DFT results

transition-state theory on r2SCAN+rVV10 (no better than guessing on published processes) gives the initial uptake of tetrakis(ethylmethylamido)hafnium with no inhibitor on Cu(111) (clean) vs. a-InGaZnO4 (6.9 OH nm⁻²) (partial pressure of the precursor: 10 Pa) (remark: this method missed its lab check on sticking probabilities; first steps on ideal surfaces, not a film's selectivity; one patch of a glass that a learned potential made; the slab has a lower form; this approach missed its lab check on selectivity; uptake on Cu(111) may be too high; uptake on InGaZnO4 may be too high) a log10 of the uptake rate on Cu(111) over that on InGaZnO4 (150 °C) of 0.0, a log10 of the uptake rate on Cu(111) over that on InGaZnO4 (250 °C) of 0.0 and a log10 of the uptake rate on Cu(111) over that on InGaZnO4 (350 °C) of 0.0.